Lu1 Si1 Ti1 in #129; PBEsol; calculated density: 7.37 g/cm³; decomposition energy ΔEd (compound minus competing phases): 1 meV/atom; N(EF): 0.82 per eV per atom
LiMg3NiO5 in Cm; r²SCAN+U; calculated density: 4.09 g/cm³; decomposition energy ΔEd (compound minus competing phases): 27 meV/atom
Pd4 Pt5 Sc5 Sn4 Zn1 in #156; r2SCAN; calculated density: 10.31 g/cm³; decomposition energy ΔEd (compound minus competing phases): 80 meV/atom; cohesive energy of the solid: 5.08 eV atom⁻¹; N(EF): 0.42 per eV per atom
cubic perovskite SrCrO3; r2SCAN; calculated density: 5.63 g/cm³; decomposition energy ΔEd (compound minus competing phases): 23 meV/atom; cohesive energy of the solid: 5.44 eV atom⁻¹; N(EF): 0.45 per eV per atom
Cu4 S20 Sc10 Tl5 in #10; r²SCAN+rVV10; calculated density: 4.76 g/cm³; decomposition energy ΔEd (compound minus competing phases): 20 meV/atom; cohesive energy of the solid: 4.95 eV atom⁻¹; N(EF): 0.17 per eV per atom
Co1 Ge1 Lu1 O5 in #55; r2SCAN; calculated density: 7.80 g/cm³; decomposition energy ΔEd (compound minus competing phases): 13 meV/atom; cohesive energy of the solid: 5.74 eV atom⁻¹
NaBH4 in P42/nmc; r²SCAN+rVV10; calculated density: 1.20 g/cm³; decomposition energy ΔEd (compound minus competing phases): -85 meV/atom; cohesive energy of the solid: 3.19 eV atom⁻¹ [experiment: NaBH4 (phase not stated): density = 1.07 g/cm³ (298 K, cubic crystals)]
Al1 As1 Cd2 Cl4 in #88; r²SCAN+rVV10; calculated density: 3.68 g/cm³; cohesive energy of the solid: 3.05 eV atom⁻¹
La1 Ni1 Zn1 in #12; r2SCAN; calculated density: 7.14 g/cm³; decomposition energy ΔEd (compound minus competing phases): -19 meV/atom; cohesive energy of the solid: 3.73 eV atom⁻¹; N(EF): 0.64 per eV per atom
Au4 Ca3 Ga7 in #71; r2SCAN; calculated density: 8.37 g/cm³; decomposition energy ΔEd (compound minus competing phases): 57 meV/atom; cohesive energy of the solid: 3.39 eV atom⁻¹; N(EF): 0.35 per eV per atom
Ti2MoTe2S4 in R-3m; r²SCAN+rVV10; calculated density: 4.98 g/cm³; decomposition energy ΔEd (compound minus competing phases): 36 meV/atom; cohesive energy of the solid: 4.79 eV atom⁻¹; N(EF): 0.20 per eV per atom
B16 O2 Rb1 Sc7 Ta2 in #187; r²SCAN+rVV10; calculated density: 5.56 g/cm³; decomposition energy ΔEd (compound minus competing phases): 54 meV/atom; cohesive energy of the solid: 6.69 eV atom⁻¹; N(EF): 0.15 per eV per atom